Calculated properties

orthorhombic monobromosilane (SiH3Br) (space group No. 36), P = 3 GPa; r²SCAN+D3(BJ) (remark: without LO-TO splitting); highest zone-center phonon frequency 2354 cm-1
trigonal ZrSn2O6 (space group No. 162); rigid-ion Morse (force field) (remark: without LO-TO splitting); highest zone-center phonon frequency 818 cm-1
tetragonal lanthanum oxide bromide (LaOBr) (space group No. 129), P = 0.5 GPa; DFT-PBEsol (remark: without LO-TO splitting); highest zone-center phonon frequency 445 cm-1
orthorhombic K3H2F (space group No. 71); r²SCAN+D3(BJ) (remark: without LO-TO splitting); highest zone-center phonon frequency 727 cm-1
tetragonal Nb4CuGa (space group No. 97); DFT-HSE06 (remark: without LO-TO splitting); highest zone-center phonon frequency 288 cm-1
Cr3Si-type Mo3Sn; DFT-r2SCAN (remark: without LO-TO splitting); highest zone-center phonon frequency 243 cm-1
ilmenite-type sodium metaniobate (space group No. 148), ε_biax = -1% in the (0001) plane; DFT-PBEsol (remark: without LO-TO splitting); highest zone-center phonon frequency 787 cm-1
orthorhombic Hf2V2CN2 (space group No. 44); DFT-r2SCAN (remark: without LO-TO splitting); highest zone-center phonon frequency 674 cm-1
trigonal CdZnSeTe (space group No. 156), -4.5% biaxial (0001) strain at constant perpendicular cell length; DFT-PBEsol (remark: without LO-TO splitting); highest zone-center phonon frequency 248 cm-1
tetragonal CuCoPd2As2 (space group No. 115); DFT-PBEsol (remark: without LO-TO splitting); highest zone-center phonon frequency 250 cm-1
tetragonal BeCuAgGeSe4 (space group No. 82); DFT-PBEsol (remark: without LO-TO splitting); highest zone-center phonon frequency 486 cm-1
L12 TiAl3 (space group Pm-3m); WC (remark: without LO-TO splitting); highest zone-center phonon frequency 350 cm-1
tetragonal Hf2Pd3Ag (space group No. 99); DFT-PBEsol (remark: without LO-TO splitting); highest zone-center phonon frequency 188 cm-1
tetragonal AgTl2AsTe2 (space group No. 119); DFT-r2SCAN (remark: without LO-TO splitting); highest zone-center phonon frequency 173 cm-1
cubic K3TaS4 (space group No. 217); PET-OMat-S (machine-learned potential) (remark: without LO-TO splitting); highest zone-center phonon frequency 410 cm-1
tetragonal Hf4Ni (space group No. 87), P = 6 GPa; DFT-PBEsol (remark: without LO-TO splitting); highest zone-center phonon frequency 162 cm-1
KHg2InSe4 (space group I222); DFT-r2SCAN (remark: without LO-TO splitting); highest zone-center phonon frequency 240 cm-1
SrRh2Zn (space group R-3m); DFT-PBEsol (remark: without LO-TO splitting); highest zone-center phonon frequency 245 cm-1
monoclinic K2AlInO4 (space group No. 10); SevenNet-0 (machine-learned potential) (remark: without LO-TO splitting); highest zone-center phonon frequency 526 cm-1
Zr4AgZn (space group P4/mmm); DFT-PBEsol (remark: without LO-TO splitting); highest zone-center phonon frequency 200 cm-1
tetragonal KC2S2 (space group No. 139); PET-MAD-S 1.6 (machine-learned potential) (remark: without LO-TO splitting); highest zone-center phonon frequency 1460 cm-1
monoclinic MoRh (space group No. 10); DFT-r2SCAN (remark: without LO-TO splitting); highest zone-center phonon frequency 240 cm-1
tetragonal Rb4GaBr5 (space group No. 79), at the lattice parameters of K4GaBr5; DFT-r2SCAN (remark: without LO-TO splitting); highest zone-center phonon frequency 136 cm-1
orthorhombic Rb4AuI3 (space group No. 65), P = 6 GPa; r²SCAN+D4 (remark: without LO-TO splitting); highest zone-center phonon frequency 155 cm-1
tetragonal Ga2SbSe (space group No. 123); DFT-PBEsol (remark: without LO-TO splitting); highest zone-center phonon frequency 194 cm-1
η-AuSn4 (space group No. 68), uniaxial strain ε = -1.6% along [001]; DFT-PBEsol (remark: without LO-TO splitting); highest zone-center phonon frequency 142 cm-1
tetragonal Al4NSb3 (space group No. 121), uniaxial strain ε = +4.5% along [110]; DFT-r2SCAN (remark: without LO-TO splitting); highest zone-center phonon frequency 547 cm-1
Sc2InAl2N5 (space group R-3m), -2.4% biaxial strain in the (0001) plane; DFT-r2SCAN (remark: without LO-TO splitting); highest zone-center phonon frequency 768 cm-1
Mg3Zn2Te5 (space group I-4m2), on the lattice of Cd3Zn2Te5; PET-MAD-S 1.6 (machine-learned potential) (remark: without LO-TO splitting); highest zone-center phonon frequency 295 cm-1
orthorhombic SrZn2O3 (space group No. 71); MACE-MPA-0 (machine-learned potential) (remark: without LO-TO splitting); highest zone-center phonon frequency 515 cm-1
B2 cobalt monoaluminide, +1.2% shear, axes [110] and [001]; DFT (LDA) (remark: without LO-TO splitting); highest zone-center phonon frequency 361 cm-1
cubic LaYAuZn (space group No. 216); AM05 (remark: without LO-TO splitting); highest zone-center phonon frequency 142 cm-1